DFT results

gas-phase ligand exchange Ru(C2H5)Cp(CO)2 + Al(CH3)3 → Ru(C2H5)(CH3)(CO)2 + Al(CH3)2Cp by ωB97X-D3(BJ) (ωB97X-V for some structures) -> transition-state entropy at 298 K and 1 bar (relative to the separated reactants, singlet path, step 1 of 2) -186.7 J/(mol K), zero-point contribution to the transition-state enthalpy (relative to the separated reactants, singlet path, step 1 of 2) 0.5 kJ/mol
post-reactive complex in the gas-phase reaction of WH₃(O)F with H₂ to give WH₄(O) and HF, spin multiplicity 1 by r2SCAN-D4//ωB97X-D3(BJ) (remark: not checked against measurements) -> enthalpy at 298 K relative to the separated reactants 137.7 kJ/mol
hydroxylated (101) face of α-cristobalite SiO₂ with 4.9 OH nm⁻² present as single silanols, band of the O-H stretch of weakly hydrogen-bonded OH2 bonded to Y (one mode per cell) at the reacting site after the step Y-O-H* + HfCl4 → Y-O-HfCl3* + HCl (earlier: YCp3 binds at O-H and loses Cp as CpH, then H2O replaces the grafted group's Cp with OH, releasing CpH (twice)), lateral cell size 1.6 nm² by r2SCAN+rVV10 (remark: one OH had gained or lost an atom beforehand, which the equation doesn't show; the product may have lower forms) -> mean length of the stretching bonds 0.973 Å, Cartesian force constant between the bond's two atoms (along the bond) 45.0 eV/Å², hydrogen-bond length from H to O 2.28 Å
amorphous Ga-Zn oxide (Ga:Zn = 5:1), O atom (bonded to 2 Ga and 1 Zn; 3.53 Å from the defect) at an O vacancy (charge 0; the missing O was bonded to 3 Ga; nearest metals Ga at 1.2 Å, Ga at 1.7 Å, Ga at 2.6 Å, Ga at 3.1 Å and Ga at 3.1 Å) by DFT (r2SCAN) (remark: such values missed their lab check; a learned potential made the glass; includes a lasting rearrangement of the glass) -> quadrupole coupling C_Q of ¹⁷O 5.36 MHz, field-gradient asymmetry η 0.73
zinc interstitial near the heterointerface of an amorphous Al₂O₃ film on amorphous InGa₃Zn₂O₈, 4.8 Å into the amorphous Al2O3 from interface 2, bonded to 4 O at charge +2 by hybrid DFT (HSE06) (remark: one site in one model) -> net spin moment (charge state +2) 0.00 μB, length of the Zn atom's shortest bond, to O (charge state +2) 1.903 Å, intrinsic atomic orbital (IAO) charge of the Zn atom (charge state +2) 1.56 e
rhombohedral GaInZnO₄ [R3m], Mn(Zn) center, ordered structure, charge state +1, 4 unpaired electrons, phonon-carrier scattering neglected, defect concentration 1×10²⁰ cm⁻³, directionally averaged by r2SCAN + T-matrix and Boltzmann transport (remark: this method missed its lab check on dopants that give free carriers; the defect's scattering is probably a little low; leaves out scattering by the defect's spin or reorientation; the real, disordered material conducts heat much less well) -> lattice thermal conductivity at 200 K 36.4 W/(m K), lattice thermal conductivity at 400 K 15.6 W/(m K), lattice thermal conductivity at 600 K 9.93 W/(m K)
amorphous In-Ga-Zn-O (In:Ga:Zn = 2:1:3), In atom (bonded to 4 O; 3.59 Å from the defect) at an O vacancy holding one H (charge +1; as H on metal; the missing O was bonded to 3 In; nearest metals In at 2.1 Å, In at 2.2 Å, In at 2.6 Å, Ga at 2.7 Å and Ga at 3.2 Å) by HSE06 on r2SCAN geometries (remark: such values missed their lab check, which had only other elements; a learned potential made the glass) -> quadrupole coupling C_Q of ¹¹⁵In -141 MHz
P on N's site beside a vacancy of N in free-standing monolayer h-BN by hybrid DFT (HSE06) (remark: such sites, shapes and spins missed their lab check) -> net spin moment (charge -1) 0.0 μB, distance from the P atom to its nearest neighbour, B (charge -1) 1.85 Å, Bader charge of the P atom (charge -1) -0.55 e
Ti substituting for Ru at the Σ5 (210)[001] symmetric tilt grain boundary in CsCl-type RuAl, one solute atom per 1.19 nm² by RPBE (remark: not checked against measurements) -> Rice-Wang change in the work of separation per solute atom (negative if embrittling) (solute at its most stable site on either fracture surface) -0.42 eV
gas-phase dissociation NbCl4(OSiMe3)⁺ → NbCl4⁺ + OSiMe3 by ωB97M-V//ωB97X-D3(BJ) (remark: not checked against measurements) -> dissociation energy at 0 K 2.41 eV
β-Ga2O3 [C2/m], Be on Ga's site next to Li on Ga's site, in its lowest form at each charge by hybrid DFT (HSE06) (remark: not checked against measurements) -> relaxation volume (charge -2, Fermi level at the valence band top) -2.5 Å³, relaxation volume (charge -2, Fermi level at the conduction band bottom) -17.3 Å³
Ga vacancy near the interface between SiO₂ and GaN(1-100), 1.5 Å into the GaN from interface 2, site bonded to 4 N by DFT (r2SCAN) (remark: one site in one model; the defect moves or rebonds away from this site; the same calculation in HSE06 missed its lab check) -> transition level above valence band of GaN (+3/+1) 0.13 eV, transition level above valence band of GaN (+1/0) 0.10 eV
a-GaZnO (Ga:Zn = 1:2), Zn atom (bonded to 4 O; 2.89 Å from the defect) at an O vacancy with one H 3.8 Å away (charge -1; as H on metal; the missing O was bonded to 2 Ga and 1 Zn; the metals nearest to the vacant site are Zn at 1.7 Å, Ga at 1.8 Å, Zn at 2.1 Å, Zn at 2.4 Å and Zn at 2.8 Å) by DFT (r2SCAN) (remark: such values missed their lab check; a learned potential made the glass; metals trap two of the electrons, and in HSE06 such forms are almost never as stable as charge +1) -> quadrupole coupling C_Q of ⁶⁷Zn 24.5 MHz, field-gradient asymmetry η 0.59
vapor-phase protolysis MoO₂I₂ + (CH₃)₃CNH₂ -> MoO₂((CH₃)₃CNH)I + HI by transition-state theory with Eckart tunneling on ωB97M-V//ωB97X-D3(BJ) (remark: this method missed its lab check on rates) -> log10 of the reaction probability per collision (100 °C, high-pressure limit) -11.2, log10 of the reaction probability per collision (200 °C, high-pressure limit) -10.2, log10 of the reaction probability per collision (300 °C, high-pressure limit) -9.5, log10 of the reaction probability per collision (400 °C, high-pressure limit) -9.0
layered hexagonal (held flat) AlN with Ti on 8.33% of the cation sites and C on 8.33% of the anion sites, stress-free, one quasi-random Al44Ti4C4N44 cell by r2SCAN+rVV10 (remark: not checked against measurements) -> lattice constant a 3.316 Å, lattice constant c 4.169 Å
clean (110) surface of GaAs, N atom (bonded to 2 C and Hf; one of 2 alike) of intact adsorbed HfCp(NMe2)3, at a coverage of 0.74/nm² by r2SCAN+rVV10 -> bond length N-C 1.45 Å, bond length N-Hf 2.05 Å, height above the adsorbate-free surface's top heavy atom 4.8 Å
amorphous In-Zn oxide (In:Zn = 5:1), O atom (bonded to 3 In and 1 Zn; to 4 In without the defect; 2.92 Å from the defect) at an O vacancy (charge +2; the missing O was bonded to 4 In; nearest metals In at 2.0 Å, In at 2.5 Å, In at 2.9 Å, In at 3.0 Å and Zn at 3.2 Å) by LAK on r2SCAN geometries (remark: such values missed their lab check; a learned potential made the glass; includes a lasting rearrangement of the glass) -> quadrupole coupling C_Q of ¹⁷O -3.30 MHz
C [Fd-3m], interstitial F, charge -1, no free-carrier scattering, 1e20 defects/cm³ by HSE06 (partly with r2SCAN force constants) + T-matrix and Boltzmann transport (remark: the same calculation in r2SCAN missed its lab check on dopants that give free carriers; from a small supercell, whose images affect the defect strongly; rough, as an atom is too loosely held to be harmonic) -> mean phonon-defect scattering rate (4 THz) 2.1 ns⁻¹, mean phonon-defect scattering rate (6 THz) 0.95 ns⁻¹, mean phonon-defect scattering rate (8 THz) 2.2 ns⁻¹, mean phonon-defect scattering rate (12 THz) 12 ns⁻¹, mean phonon-defect scattering rate (16 THz) 77 ns⁻¹, mean phonon-defect scattering rate (24 THz) 110 ns⁻¹
tetragonal Al₃Ta [I4/mmm], D0_22, uniaxial-stress compression along [100], lateral stresses relaxed to zero by DFT (PBEsol) -> true compressive stress (at 0.8% compressive strain) 1.73 GPa, true compressive stress (at 2% compressive strain) 4.34 GPa, true compressive stress (at 4% compressive strain) 8.74 GPa, true compressive stress (at 6% compressive strain) 13.0 GPa, true compressive stress (at 8% compressive strain) 16.6 GPa, true compressive stress (at 10% compressive strain) 19.0 GPa
ferroelectric Pca2_1 HfO₂(001) film sandwiched between Mo(110) electrodes under short-circuit conditions, 8 cation planes thick, bcc Mo strained to fit the film, abrupt single-domain model, polarization counted from cubic fluorite, with 1 O removed for each outermost cation at its top interface, polarized toward the top interface by r2SCAN+rVV10 (remark: not checked against measurements; an energy is sensitive to the k-mesh; includes any change in the interface's reconstruction) -> energy change from the stoichiometric interface (relative to O2 at 0 K, uncorrected) 4.93 eV per O removed
Mo3Si [Pm-3n], dissolved Ga, rich limits set by the pure elements or spontaneous vacancies, ignoring other compounds by RPBE on r2SCAN geometries (remark: not checked against measurements) -> equilibrium activation energy of diffusion as an interstitial, from its most stable site (Mo-rich) 7.68 eV, equilibrium activation energy of diffusion as an interstitial, from its most stable site (Si-rich) 6.45 eV
cation-codoped polar orthorhombic ZrO₂ containing Zn (6.25% of cation sites) and W (6.25% of cation sites), stress-free boundary conditions, one quasirandom Zr₂₈Zn₂W₂O₆₄ simulation cell, whole-cell polarization switching that swaps polar and spacer layers by HSE06 on r2SCAN+rVV10 geometries (remark: not checked against measurements; the band's highest image may be no saddle; may be too low, as this method's own top may lie elsewhere; another path to the same state is lower) -> switching barrier 15.7 meV per formula unit
reaction Ru(CH2CHCH2)2(cod)* → Ru(CH2CHCH2)2* + cod* on Ru(0001) precovered with 7.5 O per nm², 1.59 nm² cell, cod: 1,5-cyclooctadiene by harmonic transition-state theory on optB88-vdW//rev-vdW-DF2 (remark: the same calculation in rev-vdW-DF2 missed its lab check on clean surfaces' barriers; may be too fast, as any rise to the separated fragments isn't counted) -> log10 of the forward rate constant in s⁻¹ (200 °C) -3.1, log10 of the forward rate constant in s⁻¹ (300 °C) -0.2, log10 of the forward rate constant in s⁻¹ (400 °C) 1.8, log10 of the reaction probability per collision from the gas (300 °C, if the layer doesn't block it) -3.4
loss of one H atom from adsorbed CH₃CH(CH₃)OH to the Mo(110) surface, leaving CH₃CH(CH₃)O* and H*, at an oxygen precoverage of 10.7 atoms per nm², simulation cell of 1.12 nm² in the surface plane by r2SCAN+rVV10//rev-vdW-DF2 (remark: the same calculation in rev-vdW-DF2 missed its lab check on clean surfaces' barriers; the layer has a lower arrangement that the search missed) -> activation barrier from the adsorbed reactant 0.76 eV, energy of the transition state less that on the clean surface, both relative to the gas 0.14 eV
surface-fluorinated monoclinic HfO₂(-111) (F coverage: 18.3 atoms/nm²), ligand transfer F* + AlCl(CH3)2 → Cl* + AlF(CH3)2, which hands Cl to a top Hf atom (originally bonded to 5 F and 3 O), lateral cell area of 1.31 nm² by HSE06-D3(BJ)//r2SCAN+rVV10 (remark: not checked against measurements; the starting site has a lower form; the surface is metastable, as it has a lower form) -> energy of the most strongly bound state found (relative to the separated reactants) -1.81 eV
V_N + 2F defect close to the Al₂O₃/Al₀.₂₅Ga₀.₇₅N(0001) interface, Ga-face Al₀.₂₅Ga₀.₇₅N(0001)/Al₂O₃, interface no. 1, 1.5 Å on the Al₀.₂₅Ga₀.₇₅N side by hybrid DFT (HSE06) (remark: one site in one model; the defect moves or rebonds away from this site; a lower state of another sort isn't counted; includes a wider rearrangement of the stack; not checked against measurements) -> binding energy (positive if bound) relative to 2 separate atoms of interstitial F 5.1 Å into the Al0.25Ga0.75N (Fermi level at the VBM of Al0.25Ga0.75N) 7.61 eV
host Si-O bond close to the interface of an amorphous HfO₂ film on amorphous SiO₂, 1.3 Å into the amorphous SiO2 from interface 1, total charge 0, reaction: among the atoms of Si-O + HCl, a step that breaks Cl-H and forms O-H and Si-Cl by r2SCAN + transition-state theory with a kT/h prefactor (remark: one path at one site in one model; a more direct path may be much lower; more than one step, with one saddle converged; not checked against measurements) -> log10 of the zero-point-corrected forward rate per second (at 125 °C) -21.4, log10 of the zero-point-corrected forward rate per second (at 400 °C) -7.1
a-SiO_x with x = 1.75 (simulation cell: Si₄₀O₇₀), reaction Si-Si + HCl → Si-Cl + H-Si of one molecule with one Si-Si bond, reaction at one typical bond 2.38 Å long, with 3 O and 1 Si around the attacked silicon and 3 O and 1 Si around the outgoing one, whose remaining bonds lie 107°, 108° and 118° from the reacting bond by rev-vdW-DF2 on r2SCAN+rVV10 geometries (remark: the same calculation in r2SCAN+rVV10 missed its lab check on reaction energies; the glass is a bond-switching model) -> reaction energy (from the free gas and the empty glass, negative if favourable) 0.47 eV
amorphous In-Ga-Zn-O (In:Ga:Zn = 2:1:1), O atom (bonded to 1 In and 2 Zn; 3.15 Å from the defect) at an O vacancy holding one H (charge -1; as H on metal; the missing O was bonded to 1 Ga and 2 Zn; nearest metals Zn at 1.6 Å, Ga at 1.6 Å, Zn at 2.6 Å, Zn at 2.7 Å and Zn at 3.4 Å) by HSE06 on r2SCAN geometries (remark: such values missed their lab check; a learned potential made the glass; it may ionize in a larger cell; metals trap two of the electrons, and in HSE06 such forms are almost never as stable as charge +1) -> quadrupole coupling C_Q of ¹⁷O 4.13 MHz
bimolecular gas-phase exchange TaHBr₄ + BH₃ → TaH₂Br₃ + BH₂Br by collision-limit rate theory on PW6B95-D3(BJ)//ωB97X-D3(BJ) (remark: not checked against measurements; no saddle was found, and the real rate may be far lower) -> log10 of an upper bound on the rate constant in cm³ molecule⁻¹ s⁻¹ (100 °C, high-pressure limit) -16.2, log10 of an upper bound on the rate constant in cm³ molecule⁻¹ s⁻¹ (200 °C, high-pressure limit) -14.5, log10 of an upper bound on the rate constant in cm³ molecule⁻¹ s⁻¹ (300 °C, high-pressure limit) -13.4, log10 of an upper bound on the rate constant in cm³ molecule⁻¹ s⁻¹ (400 °C, high-pressure limit) -12.6
wurtzite AlN [P63mc], Hf on Al's site next to Hf on Al's site, in its lowest form at each charge by hybrid DFT (HSE06) (remark: the spin is unsure; not checked against measurements) -> transition level above the valence band top at a hydrostatic volume change of -1.5% (0/-1) 5.030 eV, transition level above the valence band top at a hydrostatic volume change of +1.5% (0/-1) 4.955 eV, transition level above the valence band top at +2% biaxial strain in the (001) plane (0/-1) 4.708 eV, transition level above the valence band top at -1% strain under uniaxial stress along [100] in the most favourable orientation (0/-1) 5.070 eV, transition level above the valence band top at +1% strain under uniaxial stress along [100] in the most favourable orientation (0/-1) 4.957 eV
gas-phase ion-pair formation e⁻ + Zr(OMe)4(SMe2) → Zr(OMe)3(SMe2)⁺ + OCH3⁻ + e⁻ by r2SCAN-D4//ωB97X-D3(BJ) (remark: not checked against measurements) -> thermochemical threshold energy at 0 K 7.55 eV